Simulation summary

[r²SCAN] AuGeP (R3m): valence-band separation Ev1 − Ev2 = 0.00 eV